With HSE06 hybrid DFT, we obtain for Tc$_{Al}$ in α-Al$_{2}$O$_{3}$ (R-3c) (lowest-energy configuration for each charge state) (remark: the supercell may bias an open shell's anisotropy; not checked against measurements) a formation energy relative to the unstrained crystal at -1.5% hydrostatic volume strain, charge -1, Fermi energy at the valence band edge of 230 meV, a formation energy relative to the unstrained crystal at +1.5% hydrostatic volume strain, charge -1, Fermi energy at the valence band edge of -223 meV, a formation energy at -2% (001) biaxial strain relative to the unstrained crystal, charge state -1, Fermi level at the valence band maximum of 379 meV, a formation energy at +2% (001) biaxial strain relative to the unstrained crystal, charge state -1, Fermi level at the valence band maximum of -626 meV, a ΔE$_{form}$ (-1% strain, uniaxial stress ∥ [100], q = -1, E$_{F}$ at VBM, most stable orientation) of 66 meV and a ΔE$_{form}$ (+1% strain, uniaxial stress ∥ [100], q = -1, E$_{F}$ at VBM, most stable orientation) of -111 meV. Calculations on Mn on Ga's site next to a vacancy of Ga in wurtzite GaN (P63mc) (in its lowest form at each charge) with HSE06 hybrid DFT (remark: the spin is unsure; not checked against measurements) yield a formation energy relative to the unstrained crystal at -1.5% hydrostatic volume strain, charge +1, Fermi energy at the valence band edge of 18 meV, a formation energy relative to the unstrained crystal at +1.5% hydrostatic volume strain, charge +1, Fermi energy at the valence band edge of -35 meV, a formation energy at -2% (001) biaxial strain relative to the unstrained crystal, charge state +1, Fermi level at the valence band maximum of 73 meV, a formation energy at +2% (001) biaxial strain relative to the unstrained crystal, charge state +1, Fermi level at the valence band maximum of -78 meV, a ΔE$_{form}$ (-1% strain, uniaxial stress ∥ [100], q = +1, E$_{F}$ at VBM, most stable orientation) of 30 meV and a ΔE$_{form}$ (+1% strain, uniaxial stress ∥ [100], q = +1, E$_{F}$ at VBM, most stable orientation) of -14 meV. Calculations on the Sc$_{Mg}$-Ti$_{Mg}$ associate in MgO (Fm-3m) (lowest-energy configuration for each charge state) with HSE06 hybrid DFT (remark: the supercell may bias an open shell's anisotropy; not checked against measurements) yield a formation energy relative to the unstrained crystal at -1.5% hydrostatic volume strain, charge +1, Fermi energy at the valence band edge of 116 meV, a formation energy relative to the unstrained crystal at +1.5% hydrostatic volume strain, charge +1, Fermi energy at the valence band edge of -109 meV, a formation energy relative to the unstrained crystal at -2% biaxial strain in the (001) plane, most stable orientation, defect charge +1, Fermi energy at the valence band edge of 283 meV, a formation energy relative to the unstrained crystal at +2% biaxial strain in the (001) plane, most stable orientation, defect charge +1, Fermi energy at the valence band edge of -162 meV, a ΔE$_{form}$ (-1% strain, uniaxial stress ∥ [110], q = +1, E$_{F}$ at VBM, most stable orientation) of 60 meV and a ΔE$_{form}$ (+1% strain, uniaxial stress ∥ [110], q = +1, E$_{F}$ at VBM, most stable orientation) of -20 meV. Calculations on the As$_{Si}$-Ti$_{Si}$ associate in 4H-SiC (lowest-energy configuration for each charge state) with HSE06 hybrid DFT (remark: not checked against measurements) yield a change in defect formation energy at -1.5% volumetric strain under hydrostatic deformation, charge state 0 of 198 meV, a change in defect formation energy at +1.5% volumetric strain under hydrostatic deformation, charge state 0 of -194 meV, a change in defect formation energy at -2% biaxial strain in the (001) plane for charge state 0 of 552 meV, a change in defect formation energy at +2% biaxial strain in the (001) plane for charge state 0 of -569 meV, a ΔE$_{form}$ (-1% strain, uniaxial stress ∥ [100], q = 0, most stable orientation) of 97 meV and a ΔE$_{form}$ (+1% strain, uniaxial stress ∥ [100], q = 0, most stable orientation) of -131 meV. Calculations on the N$_{Ge}$-Si$_{Ge}$ associate in diamond-cubic Ge (Fd-3m) (lowest-energy configuration for each charge state) with HSE06 hybrid DFT yield a change in defect formation energy at -1.5% volumetric strain under hydrostatic deformation, charge state 0 of -161 meV, a change in defect formation energy at +1.5% volumetric strain under hydrostatic deformation, charge state 0 of 150 meV, a strain-induced change in formation energy of the defect in charge state 0, most favourable orientation, (001) biaxial strain of -2% of -328 meV, a strain-induced change in formation energy of the defect in charge state 0, most favourable orientation, (001) biaxial strain of +2% of 206 meV, a ΔE$_{form}$ (-1% strain, uniaxial stress ∥ [110], q = 0, most stable orientation) of -125 meV and a ΔE$_{form}$ (+1% strain, uniaxial stress ∥ [110], q = 0, most stable orientation) of 0 meV. With HSE06 hybrid DFT, we obtain for the Ta$_{Zr}$-H$_{i}$ associate in monoclinic ZrO$_{2}$ (lowest-energy configuration for each charge state) (remark: the pair may not be bound; not checked against measurements) a formation energy relative to the unstrained crystal at -1.5% hydrostatic volume strain, charge +2, Fermi energy at the valence band edge of -70 meV, a formation energy relative to the unstrained crystal at +1.5% hydrostatic volume strain, charge +2, Fermi energy at the valence band edge of 27 meV, a formation energy at -2% (001) biaxial strain relative to the unstrained crystal, charge state +2, Fermi level at the valence band maximum of -224 meV, a formation energy at +2% (001) biaxial strain relative to the unstrained crystal, charge state +2, Fermi level at the valence band maximum of 96 meV, a formation energy change ΔE$_{form}$ at the VBM for defect charge +2 (uniaxial stress ∥ [100], -1% strain) of -78 meV and a formation energy change ΔE$_{form}$ at the VBM for defect charge +2 (uniaxial stress ∥ [100], +1% strain) of 69 meV. Calculations on the B$_{Si}$-Se$_{Si}$ associate in diamond cubic Si (Fd-3m) (lowest-energy configuration for each charge state) with HSE06 hybrid DFT yield a change in defect formation energy at -1.5% volumetric strain under hydrostatic deformation, charge state 0 of -115 meV, a change in defect formation energy at +1.5% volumetric strain under hydrostatic deformation, charge state 0 of 104 meV, a strain-induced change in formation energy of the defect in charge state 0, most favourable orientation, (001) biaxial strain of -2% of -225 meV, a strain-induced change in formation energy of the defect in charge state 0, most favourable orientation, (001) biaxial strain of +2% of 141 meV, a ΔE$_{form}$ (-1% strain, uniaxial stress ∥ [110], q = 0, most stable orientation) of -59 meV and a ΔE$_{form}$ (+1% strain, uniaxial stress ∥ [110], q = 0, most stable orientation) of 24 meV. With HSE06 hybrid DFT, we obtain for the Ge$_{C}$-N$_{C}$ associate in diamond (C) (lowest-energy configuration for each charge state) a formation energy relative to the unstrained crystal at -1.5% hydrostatic volume strain, charge +1, Fermi energy at the valence band edge of 460 meV, a formation energy relative to the unstrained crystal at +1.5% hydrostatic volume strain, charge +1, Fermi energy at the valence band edge of -448 meV, a formation energy relative to the unstrained crystal at -2% biaxial strain in the (001) plane, most stable orientation, defect charge +1, Fermi energy at the valence band edge of 1226 meV, a formation energy relative to the unstrained crystal at +2% biaxial strain in the (001) plane, most stable orientation, defect charge +1, Fermi energy at the valence band edge of -795 meV, a ΔE$_{form}$ (-1% strain, uniaxial stress ∥ [110], q = +1, E$_{F}$ at VBM, most stable orientation) of 306 meV and a ΔE$_{form}$ (+1% strain, uniaxial stress ∥ [110], q = +1, E$_{F}$ at VBM, most stable orientation) of -210 meV. Calculations on the Si$_{Hf}$-Li$_{i}$ associate in monoclinic HfO$_{2}$ (P2$_{1}$/c) (lowest-energy configuration for each charge state) with HSE06 hybrid DFT (remark: not checked against measurements) yield a formation energy relative to the unstrained crystal at -1.5% hydrostatic volume strain, charge +1, Fermi energy at the valence band edge of -89 meV, a formation energy relative to the unstrained crystal at +1.5% hydrostatic volume strain, charge +1, Fermi energy at the valence band edge of 76 meV, a formation energy at -2% (001) biaxial strain relative to the unstrained crystal, charge state +1, Fermi level at the valence band maximum of -570 meV, a formation energy at +2% (001) biaxial strain relative to the unstrained crystal, charge state +1, Fermi level at the valence band maximum of 414 meV, a formation energy change ΔE$_{form}$ at the VBM for defect charge +1 (uniaxial stress ∥ [100], -1% strain) of -92 meV and a formation energy change ΔE$_{form}$ at the VBM for defect charge +1 (uniaxial stress ∥ [100], +1% strain) of 93 meV. Calculations on Fe$_{Si}$ in β-Si$_{3}$N$_{4}$ (P6$_{3}$/m) (lowest-energy configuration for each charge state) with HSE06 hybrid DFT (remark: the supercell may bias an open shell's anisotropy; not checked against measurements) yield a formation energy relative to the unstrained crystal at -1.5% hydrostatic volume strain, charge -2, Fermi energy at the valence band edge of 252 meV, a formation energy relative to the unstrained crystal at +1.5% hydrostatic volume strain, charge -2, Fermi energy at the valence band edge of -253 meV, a formation energy at -2% (001) biaxial strain relative to the unstrained crystal, charge state -2, Fermi level at the valence band maximum of 390 meV, a formation energy at +2% (001) biaxial strain relative to the unstrained crystal, charge state -2, Fermi level at the valence band maximum of -479 meV, a ΔE$_{form}$ (-1% strain, uniaxial stress ∥ [100], q = -2, E$_{F}$ at VBM, most stable orientation) of 18 meV and a ΔE$_{form}$ (+1% strain, uniaxial stress ∥ [100], q = -2, E$_{F}$ at VBM, most stable orientation) of -102 meV. With HSE06 hybrid DFT, we obtain for C on O's site next to Ge on Ga's site in beta-Ga2O3 (C2/m) (in its lowest form at each charge) (remark: the supercell may bias an open shell's anisotropy; not checked against measurements) a change in defect formation energy at -1.5% volumetric strain under hydrostatic deformation, charge state 0 of 60 meV, a change in defect formation energy at +1.5% volumetric strain under hydrostatic deformation, charge state 0 of -60 meV, a change in defect formation energy at -2% biaxial strain in the (001) plane for charge state 0 of 230 meV, a change in defect formation energy at +2% biaxial strain in the (001) plane for charge state 0 of -232 meV, a ΔE^f (q = 0, σ ∥ [100], ε = -1%) of 20 meV and a ΔE^f (q = 0, σ ∥ [100], ε = +1%) of -19 meV. With HSE06 hybrid DFT, we obtain for the Sn$_{Si}$-H$_{i}$ associate in α-quartz SiO$_{2}$ (P3$_{2}$21) (lowest-energy configuration for each charge state) (remark: the supercell may bias an open shell's anisotropy; not checked against measurements) a change in defect formation energy at -1.5% volumetric strain under hydrostatic deformation, charge state 0 of 100 meV, a change in defect formation energy at +1.5% volumetric strain under hydrostatic deformation, charge state 0 of -97 meV, a change in defect formation energy at -2% biaxial strain in the (001) plane for charge state 0 of 258 meV, a change in defect formation energy at +2% biaxial strain in the (001) plane for charge state 0 of -273 meV, a ΔE$_{form}$ (-1% strain, uniaxial stress ∥ [100], q = 0, most stable orientation) of 32 meV and a ΔE$_{form}$ (+1% strain, uniaxial stress ∥ [100], q = 0, most stable orientation) of -79 meV. With HSE06 hybrid DFT, we obtain for Mo$_{Ga}$ in cubic GaP (lowest-energy configuration for each charge state) (remark: not checked against measurements) a formation energy relative to the unstrained crystal at -1.5% hydrostatic volume strain, charge -1, Fermi energy at the valence band edge of 8 meV, a formation energy relative to the unstrained crystal at +1.5% hydrostatic volume strain, charge -1, Fermi energy at the valence band edge of -7 meV, a formation energy relative to the unstrained crystal at -2% biaxial strain in the (001) plane, most stable orientation, defect charge -1, Fermi energy at the valence band edge of -76 meV, a formation energy relative to the unstrained crystal at +2% biaxial strain in the (001) plane, most stable orientation, defect charge -1, Fermi energy at the valence band edge of -152 meV, a ΔE$_{form}$ (-1% strain, uniaxial stress ∥ [110], q = -1, E$_{F}$ at VBM, most stable orientation) of -58 meV and a ΔE$_{form}$ (+1% strain, uniaxial stress ∥ [110], q = -1, E$_{F}$ at VBM, most stable orientation) of -38 meV. Calculations on the As$_{Ge}$-Sb$_{Ge}$ associate in rutile GeO$_{2}$ (P4$_{2}$/mnm) (lowest-energy configuration for each charge state) with HSE06 hybrid DFT (remark: the pair may not be bound; not checked against measurements) yield a formation energy relative to the unstrained crystal at -1.5% hydrostatic volume strain, charge +2, Fermi energy at the valence band edge of 154 meV, a formation energy relative to the unstrained crystal at +1.5% hydrostatic volume strain, charge +2, Fermi energy at the valence band edge of -151 meV, a formation energy at -2% (001) biaxial strain relative to the unstrained crystal, charge state +2, Fermi level at the valence band maximum of 226 meV, a formation energy at +2% (001) biaxial strain relative to the unstrained crystal, charge state +2, Fermi level at the valence band maximum of -270 meV, a formation energy change ΔE$_{form}$ at the VBM for defect charge +2 (uniaxial stress ∥ [100], -1% strain) of 19 meV and a formation energy change ΔE$_{form}$ at the VBM for defect charge +2 (uniaxial stress ∥ [100], +1% strain) of -48 meV.